At the LAK on r²SCAN geometries level, an O atom (bonded to 2 In and 1 Ga; to 2 In and 2 Ga without the defect; 3.73 Å from the defect) at interstitial H (charge -1; as a hydroxyl; nearest metals Ga at 2.3 Å, Ga at 2.5 Å, In at 2.6 Å, In at 3.1 Å and In at 3.2 Å) in In-Ga-Zn oxide (amorphous, 3:2:1 metal atomic ratio) (remark: such values missed their lab check; a learned potential made the glass; metals trap two of the electrons, and in HSE06 such forms are almost never as stable as charge +1; includes a lasting rearrangement of the glass) shows a ¹⁷O NMR quadrupolar coupling parameter C_Q of 1.86 MHz.
According to rev-vdW-DF2, the reaction 1/3 Al(CH3)3(g) + 1/3 [CuCl]3(g) → Cu(s) + 1/3 AlCl3(g) + CH3(g) (remark: this method missed its lab check, putting depositions too far uphill) has a reaction energy (electronic) of 0.55 eV, a thermodynamic driving force as ΔG of reaction at 200 °C, each gas at 1 bar of 0.10 eV, a thermodynamic driving force as ΔG of reaction at 300 °C, each gas at 1 bar of 0.03 eV and a thermodynamic driving force as ΔG of reaction at 400 °C, each gas at 1 bar of -0.05 eV.
At the RPBE//rev-vdW-DF2 level, the reaction SiCl2OC(CH3)(CHC(CH3)(O))* → acac* + SiCl2* on Co/Si-terminated CoSi2(110) (acac: acetylacetonate) (remark: not checked against measurements) shows a reaction energy for separately adsorbed reactants and products of 0.01 eV.
At the DD-RSH-CAM level, Pt on Y's site in YAl3N4 [Cm] (an ordered alloy) shows a nearest-neighbor Pt-N distance (charge state 0) of 1.99 Å, a Δr(Pt) from the lattice site, q = 0 of 0.41 Å, a nearest-neighbor Pt-N distance (charge state -1) of 1.97 Å, a Δr(Pt) from the lattice site, q = -1 of 0.61 Å, a nearest-neighbor Pt-N distance (charge state -2) of 2.03 Å and a Δr(Pt) from the lattice site, q = -2 of 0.62 Å.
According to HSE06 + transition-state theory with a kT/h prefactor, a Si dangling bond (backed by two Si and one Ge) near the interface of SiO2 on Si0.5Ge0.5(001) strained to Si (0.8 Å into the Si0.5Ge0.5 from interface 2, total charge 0, reaction: Si-H + HF → Si-F + H2) (remark: one path at one site in one model; not checked against measurements) has a log10 of the ZPE-corrected reverse rate constant in s⁻¹ at 125 °C of -8.8 and a log10 of the ZPE-corrected reverse rate constant in s⁻¹ at 400 °C of 0.3.
At the r²SCAN+rVV10//rev-vdW-DF2 level, the C54-TiSi2(111) surface step Si3H8(a) → SiH3SiHSiH3(a) + H(a) (Si-terminated, 10.3 CH3/nm² preadsorbed) (in-plane cell area 1.36 nm²) (remark: the same calculation in rev-vdW-DF2 missed its lab check on clean surfaces' barriers; the layer has a lower arrangement that the search missed; the surface itself rearranges; the layer rearranges into a lower form than its reference; may include a further rebuilding of the surface; the barrier may be too low, as DFT didn't follow the whole path) shows a TS energy vs. gas-phase reactant of 1.25 eV.
At the rev-vdW-DF2 level, the band of the C-H stretch of CH3 bonded to N (the 3rd highest in wavenumber of 3 such; one mode per cell) at the reacting site after the step O-H* + Hf(NMe2)4 → O-Hf(NMe2)3* + HNMe2 on AlN(10-10), with one OH on each top Al and one H on each top N (0.9 nm² cell) (remark: the product may have lower forms) shows a mean length of the bonds involved in the stretch of 1.114 Å.
According to r²SCAN on HSE06 geometries, an Al substitutional on B next to a Be substitutional on B in h-boron nitride [No. 194] (at the measured lattice, charge +1, spin 1, about C1 symmetry, nucleus: Be with 3 N at 1.55 to 1.58 Å, part of the defect, 1.58 Å from the atom with the most spin) has an isotropic ⁹Be HFCC a_iso of 4.58 MHz, an axial hyperfine constant (A∥ − a_iso)/2 of the ⁹Be nucleus of -0.69 MHz, an e²qQ/h (⁹Be) of 2.10 MHz and a N↑ − N↓ in the atom's Voronoi cell of -0.002 electrons.
At the r²SCAN+rVV10 level, an O atom (in C4H10AlO; bonded to C and Al; accepting an H bond from O) of the adsorbed product of the step O-H* + AlMe2(OiPr) → O-AlMe(OiPr)* + CH4 on hydroxylated anatase TiO2(001) surface (4.7 terminal OH/nm²) (θ = 0.78 nm⁻²) (remark: the real surface's full reconstruction is left out; the product may have lower forms) shows an internuclear distance of the oxygen-carbon bond of 1.45 Å, an internuclear distance of the oxygen-aluminum bond of 1.77 Å, a H···A hydrogen-bond length (accepted from O) of 1.33 Å and a height h above the top non-H atom of the adsorbate-free slab of 1.3 Å.
According to PBE0-D3(BJ)/SMD//B3LYP-D4, HF-mediated Cd–Te bond scission in the CdTe model cluster Cd(OH)(H2O)2-TeH in water (3 extra explicit H2O, [etchant] = 1 M, incoming ligand coordinates to the metal first) (remark: this method missed its lab check; the change with temperature is unreliable; the metal has fewer neighbors than in many solids, so may react far more easily than its film; the metal may hold too few waters; ωB97M-V's barriers on metals are below measured ones) has a log10 of the Eyring rate constant per bond (s⁻¹) at 80 °C and 1 M etchant of 1.7.
According to G0W0@ωB97X-D3(BJ)//ωB97X-D3(BJ), gaseous GeF2(NH2)2 (name: diaminodifluorogermane) (remark: not checked against measurements) has an ionization energy of occupied level 11, counted from the highest, degenerate levels grouped of 27.6 eV and an ionization energy of occupied level 12, counted from the highest, degenerate levels grouped of 36.3 eV.
At the r²SCAN level, interstitial P in AlOs [No. 221] (ground-state configuration, P adjacent to 2 Al and 4 Os) shows a Bader charge on P of -0.78 e and a volume of the P atom's Bader basin of 12.9 Å^3.
According to r²SCAN, the Cu_Ru-O_i pair in ruthenium [No. 194] (supercell, N_sites = 96) (remark: not checked against measurements; the interaction reaches far, so further shells and periodic images may matter) has a binding energy of the lowest-energy configuration found (positive = attractive) of 0.525 eV.
At the HSE06 on r²SCAN geometries level, O_As at the As core of the 90° Shockley partial dislocation in aluminum arsenide [No. 216] (Burgers vector 1/6⟨112⟩, line along ⟨110⟩, glide plane (111), core structure: glide set, with the double-period reconstruction, one defect per 16.1 Å of line) (remark: not checked against measurements; includes the potential of a charged line, which depends on the cell) shows a Fermi level above the bulk VBM at which the defect at the core changes between charge states -1 and -3 of 1.31 eV.
According to rev-vdW-DF2, the reaction SiH3Cl* → SiH2Cl* + H* on Ru/Si-terminated CsCl-type RuSi(110) precovered with 7.2 Cl per nm² (0.97 nm² cell) (remark: not checked against measurements; the layer rearranges into a higher form than its reference, and a lower one may exist) has a reaction energy for separately adsorbed reactants and products of 0.00 eV.
According to r²SCAN on HSE06 geometries, C on O's site next to Zr on Hf's site in monoclinic HfO2 [P21/c] (charge -1, spin 1/2, on the O site with 4 Hf at a mean 2.20 Å, about C1 symmetry, nucleus: C with 3 Hf at 2.15 to 2.27 Å and 1 Zr at 2.18 Å, part of the defect and with the most spin) (remark: this charge is never the stable one; in a test radical the isotropic part was over 25% off the all-electron value) has an isotropic ¹³C hyperfine coupling constant of 71.5 MHz and a b(¹³C) (where A∥ = a + 2b) of 60.0 MHz.